Relaxed structures from a DFT study of interstitial F in a stack of amorphous HfO2 between TiN(001) electrodes

They can include metastable forms and reference structures, such as a clean host or a free molecule. Learned potentials proposed many of the starting structures, and made any amorphous part.

A periodic cell (FHf53N65O106Ti65), relaxed in r2SCAN:
290
Lattice="10.79 0 0 0 10.79 0 -0.3902 -0.1193 27.2244" pbc="T T T"
N 0.332 0.292 0.023
Ti 2.423 0.701 0.009
N 4.493 1.143 0.016
Ti 6.557 1.665 0.043
N 8.636 1.975 0.024
Ti 8.171 4.06 0.025
Ti 1.634 4.912 0.012
N 7.787 6.134 0.017
Ti 3.249 7.326 0.009
Ti 7.338 8.13 0.032
Ti 4.887 9.867 0.044
Ti 10.697 2.287 0.056
Ti 9.861 6.546 0.053
Ti 0.756 9.027 0.067
Ti 9.084 10.75 0.077
N 10.713 2.375 2.049
N 4.072 3.218 2.04
Ti 10.296 4.48 2.049
Ti 3.636 5.298 2.041
Ti 9.45 8.597 2.043
Ti 2.841 9.426 2.021
Ti 6.95 10.278 2.039
Ti 0.341 0.296 2.131
N 2.416 0.717 2.083
Ti 4.488 1.132 2.09
N 6.55 1.56 2.099
Ti 8.616 1.969 2.107
Ti 2.023 2.79 2.062
Ti 6.135 3.628 2.06
N 8.209 4.047 2.095
N 1.583 4.865 2.071
N 5.719 5.705 2.056
Ti 7.788 6.123 2.107
N 9.87 6.532 2.109
Ti 1.165 6.929 2.105
N 3.242 7.356 2.076
Ti 5.321 7.779 2.095
N 7.378 8.195 2.091
N 0.755 9.014 2.114
N 4.894 9.85 2.107
N 9.046 10.686 2.112
Ti 10.707 2.383 4.007
Ti 4.063 3.23 4.145
N 0.329 0.315 4.244
Ti 2.402 0.708 4.198
N 4.481 1.139 4.213
Ti 6.555 1.533 4.179
N 8.648 1.962 4.235
N 1.978 2.795 4.186
N 6.142 3.627 4.175
Ti 8.231 4.028 4.207
N 10.297 4.436 4.209
Ti 1.575 4.861 4.182
N 3.65 5.287 4.183
Ti 5.723 5.708 4.176
N 7.801 6.113 4.205
Ti 9.863 6.53 4.203
N 1.161 6.939 4.19
Ti 3.242 7.367 4.188
N 5.315 7.776 4.181
Ti 7.388 8.209 4.2
N 9.459 8.605 4.212
Ti 0.757 9.018 4.186
N 2.826 9.434 4.2
Ti 4.888 9.84 4.204
N 6.969 10.264 4.206
Ti 9.047 10.683 4.239
Ti 0.352 0.134 6.291
N 2.389 0.748 6.291
Ti 4.518 1.149 6.336
N 6.537 1.537 6.311
Ti 8.445 1.926 6.335
F 10.691 2.389 6.282
Ti 2.157 2.852 6.276
N 4.085 3.221 6.28
Ti 6.107 3.631 6.286
N 8.229 4.012 6.306
Ti 10.271 4.613 6.324
N 1.561 4.861 6.316
Ti 3.663 5.285 6.341
N 5.724 5.705 6.272
Ti 7.787 6.102 6.315
N 9.869 6.537 6.323
Ti 1.162 6.964 6.27
N 3.245 7.363 6.287
Ti 5.324 7.784 6.268
N 7.391 8.178 6.311
N 0.75 8.991 6.317
N 4.895 9.849 6.324
Ti 9.471 8.559 6.368
Ti 2.822 9.445 6.385
Ti 6.973 10.232 6.364
N 9.053 10.68 6.351
Ti 2.419 0.857 8.285
N 1.944 2.848 8.313
Ti 5.72 5.731 8.34
Ti 3.258 7.345 8.28
N 0.251 0.346 8.356
Ti 6.511 1.527 8.416
N 8.645 1.942 8.446
Ti 4.094 3.29 8.389
N 6.126 3.612 8.358
Ti 8.204 3.949 8.358
N 10.284 4.381 8.411
Ti 1.516 4.865 8.436
Ti 9.925 6.481 8.424
N 1.17 6.939 8.401
N 5.309 7.776 8.377
Ti 7.372 8.196 8.38
Ti 0.745 8.864 8.395
Ti 4.944 9.787 8.39
Ti 8.937 10.665 8.414
N 3.647 5.32 8.506
N 7.807 6.079 8.461
N 9.491 8.589 8.545
N 4.41 1.172 8.571
N 2.812 9.438 8.558
N 6.944 10.227 8.578
Ti 10.65 2.414 8.898
N 0.905 0.74 9.524
O 5.718 5.744 10.384
O 8.063 3.987 10.46
O 7.617 8.106 10.452
O 0.761 9.099 10.514
O 6.505 1.302 10.574
O 4.034 3.303 10.553
O 1.671 5.142 10.562
Hf 7.683 5.931 10.617
O 9.801 6.449 10.566
O 4.827 10.014 10.575
O 10.183 2.413 10.723
Hf 3.761 5.319 10.705
Hf 2.805 9.248 10.708
O 8.996 10.61 10.692
Hf 4.44 1.388 10.794
O 3.412 7.369 11.09
Hf 9.722 8.459 11.121
Hf 6.787 9.845 11.218
O 2.652 0.408 11.413
Hf 8.159 2.222 11.413
Hf 0.178 0.662 11.472
Hf 0.595 5.57 12.194
O 5.691 8.454 12.511
O 8.33 8.967 12.619
O 7.619 6.096 12.664
O 10.562 7.408 12.729
O 4.236 5.403 12.779
O 6.951 0.269 12.91
O 9.436 1.509 12.908
O 4.32 1.738 12.887
O 7.124 3.059 12.9
O 2.609 9.118 12.888
O -0.119 9.914 12.873
O 1.146 1.554 12.961
O 10.015 4.375 13.018
O 1.888 4.065 13.133
Hf 3.964 7.462 13.274
Hf 2.752 0.464 13.574
O 1.911 6.591 13.579
Hf 3.816 3.644 13.774
Hf 7.154 7.758 13.771
Hf 8.884 10.585 13.845
Hf 7.789 4.539 13.952
Hf 0.895 8.45 14.114
Hf 0.377 3.017 14.155
Hf 6.014 0.827 14.706
O 5.457 7.159 14.685
O 4.376 10.38 14.655
O 2.502 2.228 14.85
O 7.324 9.35 14.986
O 1.69 10.216 15.089
O 5.033 2.454 15.248
O 6.276 4.733 15.164
O 2.962 7.941 15.223
O 7.986 1.062 15.273
O 8.207 6.511 15.318
O 9.046 3.845 15.363
O 9.827 9.636 15.419
O 3.462 4.596 15.543
O -0.093 1.596 15.58
O 0.639 4.659 15.564
Hf 2.09 6.066 15.699
O 0.298 7.188 15.779
Hf 9.764 5.55 16.442
Hf 6.233 6.281 16.428
Hf 3.843 9.497 16.435
Hf 3.506 2.645 16.633
Hf 0.42 10.656 16.631
O 6.052 -0.058 16.674
Hf 9.008 2.292 16.682
Hf 8.001 9.705 16.872
O 3.317 0.694 17.102
O 4.827 7.821 17.118
O 9.357 0.459 17.486
O 7.287 2.421 17.622
O 7.725 5.287 17.693
O 2.125 6.452 17.742
O 2.001 9.335 17.684
O 10.15 3.635 17.75
O 5.052 5.282 17.846
O 7.289 7.89 17.796
O 2.339 3.665 17.997
O 10.135 9.123 17.987
O 1.046 1.125 18.123
O 4.888 2.586 18.096
O 10.103 6.449 18.287
O 4.488 9.9 18.519
Hf 5.908 0.86 18.633
Hf 0.815 7.841 18.585
Hf 6.403 3.879 18.681
O 7.518 10.434 18.796
Hf 3.302 5.262 18.971
Hf 2.672 0.118 19.052
Hf 0.684 2.899 19.131
Hf 5.411 8.127 19.055
Hf 8.341 6.544 19.395
Hf 9.497 10.402 19.557
O 9.76 1.607 19.835
O 6.846 2.144 20.042
O 3.83 7.075 19.957
O 6.418 6.668 20.09
O 0.7 10.005 20.072
O 4.445 1.038 20.212
O 4.71 4.251 20.234
O 7.634 4.57 20.224
O 8.639 8.516 20.171
O 1.95 1.639 20.425
O 2.086 4.381 20.421
O 1.172 7.112 20.429
O 10.351 3.843 20.56
O 5.959 9.357 20.622
O 3.052 9.664 20.766
Hf 8.538 2.83 20.868
O 9.384 6.28 21.184
Hf 3.449 2.851 21.474
Hf 0.464 5.377 21.505
Hf 5.761 5.401 21.665
Hf 1.49 -0.02 21.814
Hf 2.798 7.647 21.777
Hf 7.656 9.078 21.84
Hf 4.714 10.461 21.813
O 9.069 10.625 21.792
O 3.28 0.966 22.561
O 6.659 7.252 22.641
O 4.986 3.505 22.684
O 4.181 6.18 22.666
O 8.41 2.377 22.774
O 1.731 6.237 22.842
O 4.271 8.687 22.79
O 2.229 3.55 22.936
O 1.7 9.12 22.908
O 6.447 10.4 22.945
O 0.54 1.217 23.034
O 7.101 4.788 22.985
Hf 8.555 6.208 23.047
O 10.079 4.81 23.097
O 9.006 8.211 23.084
Hf 9.432 0.99 23.57
Hf 2.97 5.228 24.3
Hf 5.18 7.555 24.298
Hf 1.732 2.377 24.628
Hf 5.945 3.589 24.573
Hf 2.34 9.274 24.939
O 8.576 10.518 24.944
O 6.125 1.614 25.05
O 10.363 2.3 25.041
O 5.143 5.549 24.972
O 9.262 6.388 25.033
O 3.096 7.256 24.975
Hf 6.406 10.448 25.048
O 2.135 0.498 25.142
O 3.626 3.293 25.071
Hf 9.852 4.309 25.077
O 1.201 4.546 25.127
O 6.955 8.282 25.097
Hf 9.222 8.473 25.094
O 4.556 9.545 25.116
O 7.869 3.89 25.214
O 0.355 8.925 25.193
N 1.622 2.629 27.039
N 5.741 3.553 27.035
N 3.251 5.175 27.122
N 2.441 9.29 27.104
Ti 3.688 3.085 27.171
N 9.912 4.331 27.175
Ti 5.32 5.587 27.215
N 0.771 6.805 27.222
N 4.933 7.649 27.162
N 9.05 8.512 27.192
N 6.582 10.204 27.156
